{"compound": "Mn₃Fe(1 0 0) slab", "space_group": "I4/mmm", "system": "d_slab = 7.0 Å", "method": "GGA-PBEsol", "remark": "doubtful", "surface energy per unit area [J m⁻²]": 3.45}
{"compound": "Cs₃Tl₂GaO₆", "space_group": "C2/m", "method": "rMS-RPBEl", "electron band mass [m_0]": 0.30}
{"compound": "MgHf₂Ni₄Al(11-20) slab", "space_group": "P-3m1", "system": "d_slab = 10.3 Å", "method": "HSEsol", "work function [eV]": 4.23}
{"compound": "IrAl3", "space_group": "Cmcm", "system": "(001) surface, 16.9 Å film", "method": "PET-OMAD-S (machine-learned potential)", "surface energy per unit area [J m⁻²]": 1.91}
{"compound": "SrMg₆Ge₂", "space_group": "P4/mmm", "system": "Si at the Ge position, 1 in every 8 substituted", "method": "r²SCAN+SOC", "average DOS within approximately ±0.4 eV of the Fermi level [states/eV per atom]": 0.307}
{"compound": "Ru2AuAl3", "space_group": "P4/mmm", "method": "r2SCAN meta-GGA", "a-axis length [Å]": 3.075, "unit-cell parameter c [Å]": 8.898, "mass density [g/cm^3]": 9.476, "average nearest-neighbor distance [Å]": 2.577, "minimum atomic pair distance r_min [Å]": 2.519}
{"compound": "BiTe₂", "space_group": "C2/m", "system": "neutral Bi vacancy defect (site 1 of 2), 36-atom supercell", "method": "r²SCAN+D3(BJ)", "mean outward relaxation of the nearest neighbours around the defect [Å]": 0.015, "maximum atomic displacement in the host lattice [Å]": 0.546}
{"compound": "Ag2O3", "space_group": "Fdd2", "system": "Al substituting for Ag, 1 in 12", "method": "DD-RSH-CAM", "computed largest gap near EF [eV]": 1.615, "computed gap between the highest occupied and lowest unoccupied levels [eV]": 1.615}
{"compound": "Ni₄Al", "space_group": "I4/m", "method": "HSE06 hybrid DFT", "computed Eg [eV]": 0.00}
{"compound": "Cd₂OS(1 1 0) slab", "space_group": "Cmc2₁", "system": "d_slab = 7.0 Å", "method": "AM05", "remark": "doubtful: the cells may differ in a second way, such as a distortion that only some of them made, so their differences needn't come from the stated change", "electron affinity (EA) [eV]": 4.46}
{"compound": "Sc₃Zr₂Co₂(0 0 1) slab", "space_group": "C2/m", "system": "d_slab = 14.9 Å", "method": "r2SCAN meta-GGA", "average nearest-neighbor distance [Å]": 2.516, "vertical distance between the film's topmost and bottommost nuclei [Å]": 13.83, "minimum atomic pair distance r_min [Å]": 2.419}
{"compound": "SrCaCu2P2", "space_group": "P-3m1", "system": "(11-20) surface, 8.0 Å film", "method": "r2SCAN meta-GGA", "surface energy per unit area [J m⁻²]": 1.08}
{"compound": "NbWMo₂(1 1 0) slab", "space_group": "F-43m", "system": "d_slab = 4.5 Å", "method": "r²SCAN+SOC", "surface energy per unit area [J m⁻²]": 2.94}
{"compound": "Mg₉In₂Al", "space_group": "P4/mmm", "system": "Ga at the Mg position (site 1 of 4), 1 in every 36 substituted", "method": "SOGGA", "average DOS within approximately ±0.4 eV of the Fermi level [states/eV per atom]": 0.399}
{"compound": "Hf₃TaMn₄(1 1 0) slab", "space_group": "P4/mmm", "system": "d_slab = 6.6 Å", "method": "GGA-PBEsol", "work function [eV]": 4.49}
{"compound": "Ta2NbMo3", "space_group": "P4/mmm", "method": "HISS", "average DOS within approximately ±0.2 eV of the Fermi level [states/eV per atom]": 0.635}